Computed values

CsCl-type ScZn, DFT-r2SCAN optimised crystal structure | DFT (PBEsol) | ballistic conductance per area (across the (001) plane) 0.681 ×10¹⁵ S/m² | ballistic conductance per area (across the (110) plane) 0.748 ×10¹⁵ S/m² | ballistic conductance per area (across the (111) plane) 0.744 ×10¹⁵ S/m²
Au2Y [I4/mmm, no. 139], DFT-r2SCAN optimised crystal structure | HSE06 hybrid DFT | ballistic conductance per area (across the (001) plane) 0.454 ×10¹⁵ S/m² | ballistic conductance per area (across the (100) plane) 0.422 ×10¹⁵ S/m² | ballistic conductance per area (across the (110) plane) 0.441 ×10¹⁵ S/m² | ballistic conductance per area (across the (101) plane) 0.440 ×10¹⁵ S/m² | ballistic conductance per area (across the (111) plane) 0.445 ×10¹⁵ S/m²
B2 InRh, DFT-r2SCAN optimised crystal structure | LAK (remark: the lattice has imaginary phonons at 295 K in one or more functionals) | ballistic conductance per area (across the (001) plane) 0.562 ×10¹⁵ S/m² | ballistic conductance per area (across the (110) plane) 0.510 ×10¹⁵ S/m² | ballistic conductance per area (across the (111) plane) 0.525 ×10¹⁵ S/m²
LaZn4 [Cmcm, no. 63], crystal structure from r2SCAN, cell edges c, a, b in order of increasing length | LAK | ballistic conductance per area (across the (111) plane) 0.445 ×10¹⁵ S/m²
C49-Si2Ti | r2SCAN meta-GGA (remark: not checked against measurements) | ballistic conductance per area (across the (001) plane) 0.375 ×10¹⁵ S/m² | ballistic conductance per area (across the (100) plane) 0.363 ×10¹⁵ S/m² | ballistic conductance per area (across the (010) plane) 0.218 ×10¹⁵ S/m² | ballistic conductance per area (across the (110) plane) 0.356 ×10¹⁵ S/m² | ballistic conductance per area (across the (101) plane) 0.379 ×10¹⁵ S/m² | ballistic conductance per area (across the (011) plane) 0.368 ×10¹⁵ S/m²
Nb6Sn6Y [P6/mmm, no. 191], DFT-r2SCAN optimised crystal structure | r2SCAN + spin-orbit coupling | ballistic conductance per area (across the (0001) plane) 0.119 ×10¹⁵ S/m² | ballistic conductance per area (across the (10-10) plane) 0.154 ×10¹⁵ S/m² | ballistic conductance per area (across the (11-20) plane) 0.158 ×10¹⁵ S/m² | ballistic conductance per area (across the (10-11) plane) 0.149 ×10¹⁵ S/m²
Y3Ge5 [Fdd2], r2SCAN structure, axes a < c < b | r2SCAN meta-GGA | ballistic conductance per area (across the (001) plane) 0.143 ×10¹⁵ S/m² | ballistic conductance per area (across the (100) plane) 0.207 ×10¹⁵ S/m² | ballistic conductance per area (across the (010) plane) 0.319 ×10¹⁵ S/m² | ballistic conductance per area (across the (110) plane) 0.224 ×10¹⁵ S/m² | ballistic conductance per area (across the (101) plane) 0.208 ×10¹⁵ S/m² | ballistic conductance per area (across the (011) plane) 0.242 ×10¹⁵ S/m²
CTi2Tl MAX phase, DFT-r2SCAN optimised crystal structure | HSE06 hybrid DFT | ballistic conductance per area (across the (0001) plane) 0.148 ×10¹⁵ S/m² | ballistic conductance per area (across the (10-10) plane) 0.442 ×10¹⁵ S/m² | ballistic conductance per area (across the (11-20) plane) 0.421 ×10¹⁵ S/m² | ballistic conductance per area (across the (10-11) plane) 0.436 ×10¹⁵ S/m²
LuNi2Al3 [P6/mmm], r2SCAN structure | LAK | ballistic conductance per area (across the (0001) plane) 0.488 ×10¹⁵ S/m² | ballistic conductance per area (across the (10-10) plane) 0.416 ×10¹⁵ S/m² | ballistic conductance per area (across the (11-20) plane) 0.414 ×10¹⁵ S/m² | ballistic conductance per area (across the (10-11) plane) 0.501 ×10¹⁵ S/m²
BeCu [Pm-3m, no. 221], DFT-r2SCAN optimised crystal structure | LAK | ballistic conductance per area (across the (001) plane) 1.14 ×10¹⁵ S/m² | ballistic conductance per area (across the (110) plane) 1.16 ×10¹⁵ S/m² | ballistic conductance per area (across the (111) plane) 1.22 ×10¹⁵ S/m²
MoPt [Pmma, no. 51], geometry optimized at the r²SCAN level, axis convention b < a < c | LAK | ballistic conductance per area (across the (111) plane) 0.797 ×10¹⁵ S/m²
B4NiY [I4/mmm, no. 139], DFT-r2SCAN optimised crystal structure | HSE06 hybrid DFT | ballistic conductance per area (across the (001) plane) 0.318 ×10¹⁵ S/m² | ballistic conductance per area (across the (100) plane) 0.327 ×10¹⁵ S/m² | ballistic conductance per area (across the (110) plane) 0.319 ×10¹⁵ S/m² | ballistic conductance per area (across the (101) plane) 0.339 ×10¹⁵ S/m² | ballistic conductance per area (across the (111) plane) 0.333 ×10¹⁵ S/m²
beta-Mo2N | r2SCAN meta-GGA (remark: not checked against measurements; the lattice has imaginary phonons at 295 K in one or more functionals) | ballistic conductance per area (across the (001) plane) 0.854 ×10¹⁵ S/m² | ballistic conductance per area (across the (100) plane) 0.932 ×10¹⁵ S/m² | ballistic conductance per area (across the (110) plane) 0.925 ×10¹⁵ S/m² | ballistic conductance per area (across the (101) plane) 0.924 ×10¹⁵ S/m² | ballistic conductance per area (across the (111) plane) 0.928 ×10¹⁵ S/m² | ballistic conductance per area (mean over all planes) 0.918 ×10¹⁵ S/m²
AgLi2Sn2 [I4_1/amd, no. 141], DFT-r2SCAN optimised crystal structure | HSE06 hybrid DFT | ballistic conductance per area (across the (001) plane) 0.261 ×10¹⁵ S/m² | ballistic conductance per area (across the (100) plane) 0.368 ×10¹⁵ S/m² | ballistic conductance per area (across the (110) plane) 0.348 ×10¹⁵ S/m² | ballistic conductance per area (across the (101) plane) 0.368 ×10¹⁵ S/m² | ballistic conductance per area (across the (111) plane) 0.348 ×10¹⁵ S/m²
Ba2Pd [Pnma], r2SCAN structure, axes b < a < c | LAK | ballistic conductance per area (across the (001) plane) 0.151 ×10¹⁵ S/m² | ballistic conductance per area (across the (100) plane) 0.255 ×10¹⁵ S/m² | ballistic conductance per area (across the (010) plane) 0.250 ×10¹⁵ S/m² | ballistic conductance per area (across the (110) plane) 0.268 ×10¹⁵ S/m² | ballistic conductance per area (across the (101) plane) 0.232 ×10¹⁵ S/m² | ballistic conductance per area (across the (011) plane) 0.232 ×10¹⁵ S/m²
Cu2LuSi2 [I4/mmm, no. 139], DFT-r2SCAN optimised crystal structure | r2SCAN meta-GGA | ballistic conductance per area (across the (001) plane) 0.392 ×10¹⁵ S/m² | ballistic conductance per area (across the (100) plane) 0.423 ×10¹⁵ S/m² | ballistic conductance per area (across the (110) plane) 0.403 ×10¹⁵ S/m² | ballistic conductance per area (across the (101) plane) 0.422 ×10¹⁵ S/m² | ballistic conductance per area (across the (111) plane) 0.404 ×10¹⁵ S/m²
LaMo6S8 [R-3, no. 148], DFT-r2SCAN optimised crystal structure | HSE06 hybrid DFT | ballistic conductance per area (across the (0001) plane) 0.232 ×10¹⁵ S/m² | ballistic conductance per area (across the (10-10) plane) 0.103 ×10¹⁵ S/m² | ballistic conductance per area (across the (11-20) plane) 0.102 ×10¹⁵ S/m² | ballistic conductance per area (across the (10-11) plane) 0.156 ×10¹⁵ S/m²
In3Ni2 [P-3m1, no. 164], DFT-r2SCAN optimised crystal structure | HSE06 hybrid DFT | ballistic conductance per area (across the (0001) plane) 0.471 ×10¹⁵ S/m² | ballistic conductance per area (across the (10-10) plane) 0.588 ×10¹⁵ S/m² | ballistic conductance per area (across the (11-20) plane) 0.572 ×10¹⁵ S/m² | ballistic conductance per area (across the (10-11) plane) 0.563 ×10¹⁵ S/m²
Hg4Pt [Im-3m, no. 229], DFT-r2SCAN optimised crystal structure | r2SCAN meta-GGA | ballistic conductance per area (across the (001) plane) 0.219 ×10¹⁵ S/m² | ballistic conductance per area (across the (110) plane) 0.222 ×10¹⁵ S/m² | ballistic conductance per area (across the (111) plane) 0.232 ×10¹⁵ S/m²
Zr5ZnSb3 [P63/mcm], r2SCAN structure | HSE06 hybrid DFT | ballistic conductance per area (across the (0001) plane) 0.254 ×10¹⁵ S/m² | ballistic conductance per area (across the (10-10) plane) 0.235 ×10¹⁵ S/m² | ballistic conductance per area (across the (11-20) plane) 0.239 ×10¹⁵ S/m² | ballistic conductance per area (across the (10-11) plane) 0.265 ×10¹⁵ S/m²
AuInLi2 [F-43m, no. 216] | LAK (remark: not checked against measurements) | ballistic conductance per area (across the (001) plane) 0.775 ×10¹⁵ S/m² | ballistic conductance per area (across the (110) plane) 0.754 ×10¹⁵ S/m² | ballistic conductance per area (across the (111) plane) 0.770 ×10¹⁵ S/m² | ballistic conductance per area (mean over all planes) 0.766 ×10¹⁵ S/m²
CaPt2Ge2 [P4/nmm] | DFT (PBEsol) (remark: not checked against measurements; the lattice has imaginary phonons at 295 K in one or more functionals) | ballistic conductance per area (across the (001) plane) 0.196 ×10¹⁵ S/m² | ballistic conductance per area (across the (100) plane) 0.709 ×10¹⁵ S/m² | ballistic conductance per area (across the (110) plane) 0.704 ×10¹⁵ S/m² | ballistic conductance per area (across the (101) plane) 0.661 ×10¹⁵ S/m² | ballistic conductance per area (across the (111) plane) 0.677 ×10¹⁵ S/m² | ballistic conductance per area (mean over all planes) 0.574 ×10¹⁵ S/m²
O2Os [Pa-3, no. 205], DFT-r2SCAN optimised crystal structure | LAK | ballistic conductance per area (across the (001) plane) 0.505 ×10¹⁵ S/m² | ballistic conductance per area (across the (110) plane) 0.499 ×10¹⁵ S/m² | ballistic conductance per area (across the (111) plane) 0.497 ×10¹⁵ S/m²
PdBe12 [I4/mmm], r2SCAN structure | LAK | ballistic conductance per area (across the (001) plane) 0.407 ×10¹⁵ S/m² | ballistic conductance per area (across the (100) plane) 0.318 ×10¹⁵ S/m² | ballistic conductance per area (across the (110) plane) 0.299 ×10¹⁵ S/m² | ballistic conductance per area (across the (101) plane) 0.395 ×10¹⁵ S/m² | ballistic conductance per area (across the (111) plane) 0.386 ×10¹⁵ S/m²
cubic H2La, DFT-r2SCAN optimised crystal structure | r2SCAN meta-GGA | ballistic conductance per area (across the (001) plane) 0.414 ×10¹⁵ S/m² | ballistic conductance per area (across the (110) plane) 0.426 ×10¹⁵ S/m² | ballistic conductance per area (across the (111) plane) 0.451 ×10¹⁵ S/m²
Mg2Rh [I4/mmm, no. 139], DFT-r2SCAN optimised crystal structure | HSE06 hybrid DFT | ballistic conductance per area (across the (001) plane) 0.652 ×10¹⁵ S/m² | ballistic conductance per area (across the (100) plane) 0.561 ×10¹⁵ S/m² | ballistic conductance per area (across the (110) plane) 0.490 ×10¹⁵ S/m² | ballistic conductance per area (across the (101) plane) 0.552 ×10¹⁵ S/m² | ballistic conductance per area (across the (111) plane) 0.513 ×10¹⁵ S/m²
Nb5Ni4P4 [I4/m], r2SCAN structure | r2SCAN meta-GGA | ballistic conductance per area (across the (001) plane) 0.351 ×10¹⁵ S/m² | ballistic conductance per area (across the (100) plane) 0.307 ×10¹⁵ S/m² | ballistic conductance per area (across the (110) plane) 0.312 ×10¹⁵ S/m² | ballistic conductance per area (across the (101) plane) 0.345 ×10¹⁵ S/m² | ballistic conductance per area (across the (111) plane) 0.339 ×10¹⁵ S/m²
CaIn4Ir [Pmma, no. 51], r2SCAN-optimized geometry with lattice parameters b < c < a | LAK | ballistic conductance per area (across the (111) plane) 0.284 ×10¹⁵ S/m²
L21 AlCu2Hf, DFT-r2SCAN optimised crystal structure | DFT (PBEsol) | ballistic conductance per area (across the (001) plane) 0.599 ×10¹⁵ S/m² | ballistic conductance per area (across the (110) plane) 0.637 ×10¹⁵ S/m² | ballistic conductance per area (across the (111) plane) 0.677 ×10¹⁵ S/m²
C2CoY [Amm2, no. 38], r2SCAN-relaxed structure, a < b < c | r2SCAN + spin-orbit coupling | ballistic conductance per area (across the (001) plane) 0.219 ×10¹⁵ S/m² | ballistic conductance per area (across the (100) plane) 0.312 ×10¹⁵ S/m² | ballistic conductance per area (across the (010) plane) 0.228 ×10¹⁵ S/m² | ballistic conductance per area (across the (110) plane) 0.287 ×10¹⁵ S/m² | ballistic conductance per area (across the (101) plane) 0.297 ×10¹⁵ S/m² | ballistic conductance per area (across the (011) plane) 0.253 ×10¹⁵ S/m²
BaPt5 [P6/mmm], r2SCAN structure | r2SCAN + spin-orbit coupling | ballistic conductance per area (across the (0001) plane) 0.500 ×10¹⁵ S/m² | ballistic conductance per area (across the (10-10) plane) 0.373 ×10¹⁵ S/m² | ballistic conductance per area (across the (11-20) plane) 0.378 ×10¹⁵ S/m² | ballistic conductance per area (across the (10-11) plane) 0.486 ×10¹⁵ S/m²
CGe3Y5 [P6_3/mcm, no. 193], DFT-r2SCAN optimised crystal structure | r2SCAN + spin-orbit coupling | ballistic conductance per area (across the (0001) plane) 0.379 ×10¹⁵ S/m² | ballistic conductance per area (across the (10-10) plane) 0.134 ×10¹⁵ S/m² | ballistic conductance per area (across the (11-20) plane) 0.134 ×10¹⁵ S/m² | ballistic conductance per area (across the (10-11) plane) 0.303 ×10¹⁵ S/m²